Si-terminated C11b WSi2(101) with a flat, clean surface, cut with its top layer 0.98 Å above the next (Si) layer, primitive surface cell by PBEsol with spin–orbit coupling + Boltzmann transport (remark: the same calculation in r2SCAN missed its lab check on pure metals) -> 1 − p, with p the Fuchs specularity parameter (0 for specular reflection) 0.486, surface-scattering contribution to the resistivity–thickness product per surface, thick-film limit, averaged over current directions 47.93 μΩ cm nm, resistivity size-effect coefficient per surface, Δρ × t, thick-film limit, transport along [010] 4.75 μΩ cm nm, resistivity size-effect coefficient per surface, Δρ × t, thick-film limit, transport along [10-1] 89.54 μΩ cm nm, unrelaxed 1 − p, with p the Fuchs specularity parameter (0 for specular reflection) 0.485, dρ/d(1/t) per surface in the thick-film limit for specularity parameter p = 0 98.56 μΩ cm nm